First-principles data

According to r2SCAN+rVV10, amorphous 58.4Al2O3-18.6Ta2O5-23HfO2 (mol%) (remark: a learned potential made the glass) has a density of 5.651 g/cm³, a Young's modulus of 153 GPa, a mean coordination of the cations of 5.22, a mean bond length of 1.908 Å and a formation energy of -3.24 eV/atom.